{"formula": "NiVNb2O8", "sg": "Cm", "xc": "PBE+U", "lattice parameter a [Å]": 9.112, "unit cell dimension b [Å]": 6.692, "cell parameter along the c axis [Å]": 6.118, "angle β between the conventional lattice vectors a and c [deg]": 132.0}
{"formula": "HfTiSiGe", "sg": "Pmm2, no. 25", "case": "P = 2 GPa", "xc": "DFT-PBE", "lattice parameter a [Å]": 3.793, "unit cell dimension b [Å]": 7.501, "cell parameter along the c axis [Å]": 4.694, "mass density [g/cc]": 8.134, "average nearest-neighbor distance [Å]": 2.637, "distance from hafnium to the closest atom in its first coordination shell [Å]": 2.735}
{"formula": "tetragonal BFO", "case": "under biaxial strain of -1.6% in the (001) plane", "xc": "rev-vdW-DF2", "lattice parameter a [Å]": 3.655, "cell parameter along the c axis [Å]": 4.842, "mass density [g/cc]": 8.030, "average nearest-neighbor distance [Å]": 1.991, "distance from iron to the closest atom in its first coordination shell [Å]": 1.863, "longest Fe bond length in the first coordination shell [Å]": 1.953, "measured": "unstrained BiFeO3 (R3c): density 8.4 g/cm³"}
{"formula": "ordered Cd₀.₁₂₅Zn₀.₈₇₅Te", "sg": "R3m, no. 160", "case": "under biaxial strain of +2% in the (0001) plane", "xc": "DFT-PBE", "lattice parameter a [Å]": 4.495, "cell parameter along the c axis [Å]": 85.57, "mass density [g/cc]": 5.294, "average nearest-neighbor distance [Å]": 2.689, "distance from tellurium to the closest atom in its first coordination shell [Å]": 2.671, "longest Te bond length in the first coordination shell [Å]": 2.851}
{"formula": "cobalt platinum germanide CoPt₅Ge₅", "sg": "P2₁/m, no. 11", "xc": "DFT-PBE", "lattice parameter a [Å]": 6.297, "unit cell dimension b [Å]": 3.631, "cell parameter along the c axis [Å]": 15.83, "angle β between the conventional lattice vectors a and c [deg]": 94.30}
{"formula": "zirconium titanium nickel silicide ZrTi₂NiSi₄", "sg": "Pm, no. 6", "xc": "DFT-PBE", "lattice parameter a [Å]": 5.130, "unit cell dimension b [Å]": 3.710, "cell parameter along the c axis [Å]": 6.335, "mass density [g/cc]": 4.962, "average nearest-neighbor distance [Å]": 2.470, "angle β between the conventional lattice vectors a and c [deg]": 96.50}
{"formula": "Ti3HfCN3", "sg": "R3m", "case": "+2% biaxial strain in the (0001) plane", "xc": "DFT-PBE", "lattice parameter a [Å]": 3.148, "cell parameter along the c axis [Å]": 29.68, "mass density [g/cc]": 7.356, "average nearest-neighbor distance [Å]": 2.183, "distance from carbon to the closest atom in its first coordination shell [Å]": 2.185, "longest C bond length in the first coordination shell [Å]": 2.253}
{"formula": "Ge₂SiC", "sg": "Pmm2, no. 25", "case": "-2% [010] uniaxial strain", "xc": "DFT-PBE", "lattice parameter a [Å]": 3.212, "unit cell dimension b [Å]": 3.734, "cell parameter along the c axis [Å]": 5.395, "mass density [g/cc]": 4.757, "average nearest-neighbor distance [Å]": 2.073, "distance from germanium to the closest atom in its first coordination shell [Å]": 2.105}
{"formula": "W₂Mo₂S₅Se₃", "sg": "Pm, no. 6", "case": "-1.2% [100] uniaxial strain", "xc": "PBE+D3(BJ)", "lattice parameter a [Å]": 5.467, "unit cell dimension b [Å]": 3.208, "cell parameter along the c axis [Å]": 12.46, "mass density [g/cc]": 7.271, "average nearest-neighbor distance [Å]": 2.425, "distance from molybdenum to the closest atom in its first coordination shell [Å]": 2.392}
{"formula": "lanthanum yttrium ruthenium silicide LaYRu₆Si₄", "sg": "Pmmm, no. 47", "xc": "DFT-PBEsol", "lattice parameter a [Å]": 3.621, "unit cell dimension b [Å]": 5.544, "cell parameter along the c axis [Å]": 9.580, "mass density [g/cc]": 8.172, "average nearest-neighbor distance [Å]": 2.542, "distance from silicon to the closest atom in its first coordination shell [Å]": 2.407}
{"formula": "rock-salt lead(II) telluride", "sg": "Fm-3m, no. 225", "xc": "DFT-PBEsol", "lattice parameter a [Å]": 6.443, "mass density [g/cc]": 8.315, "average nearest-neighbor distance [Å]": 3.221, "distance from lead to the closest atom in its first coordination shell [Å]": 3.221, "longest Pb bond length in the first coordination shell [Å]": 3.221, "measured": "a = 6.46 Å (single crystal, 300 K), density 8.164 g/cm³ (rock salt)"}
{"formula": "Co₃NiSiPb", "sg": "P3m1, no. 156", "case": "-1% [0001] uniaxial strain", "xc": "DFT-PBEsol", "lattice parameter a [Å]": 3.941, "cell parameter along the c axis [Å]": 5.676, "mass density [g/cc]": 10.24, "average nearest-neighbor distance [Å]": 2.345, "distance from lead to the closest atom in its first coordination shell [Å]": 2.607, "longest Pb bond length in the first coordination shell [Å]": 3.169}
{"formula": "yttrium scandium indium nitride YSc₂InN₄", "sg": "P4mm, no. 99", "case": "under biaxial strain of -0.75% in the (001) plane", "xc": "DFT-PBEsol", "lattice parameter a [Å]": 3.240, "cell parameter along the c axis [Å]": 9.350, "mass density [g/cc]": 5.915, "average nearest-neighbor distance [Å]": 2.218, "distance from yttrium to the closest atom in its first coordination shell [Å]": 2.299, "longest Y bond length in the first coordination shell [Å]": 2.447}
{"formula": "Mg₈S₄Se₃Te", "sg": "P3m1, no. 156", "case": "under biaxial strain of +1.5% in the (0001) plane", "xc": "DFT-PBE", "lattice parameter a [Å]": 4.236, "cell parameter along the c axis [Å]": 26.98, "mass density [g/cc]": 2.722, "average nearest-neighbor distance [Å]": 2.529, "distance from sulfur to the closest atom in its first coordination shell [Å]": 2.451, "longest S bond length in the first coordination shell [Å]": 2.543}
{"formula": "GeSi7", "sg": "R3m", "case": "-0.75% biaxial strain in the (0001) plane", "xc": "DFT-PBEsol", "lattice parameter a [Å]": 3.834, "cell parameter along the c axis [Å]": 37.94, "mass density [g/cc]": 2.778, "average nearest-neighbor distance [Å]": 2.350, "distance from germanium to the closest atom in its first coordination shell [Å]": 2.366, "longest Ge bond length in the first coordination shell [Å]": 2.397}
{"formula": "palladium platinum aluminum germanide Pd₃PtAl₃Ge", "sg": "R3, no. 146", "xc": "DFT-PBEsol", "lattice parameter a [Å]": 6.912, "cell parameter along the c axis [Å]": 8.389, "mass density [g/cc]": 9.586, "average nearest-neighbor distance [Å]": 2.569, "distance from palladium to the closest atom in its first coordination shell [Å]": 2.562, "longest Pd bond length in the first coordination shell [Å]": 3.023}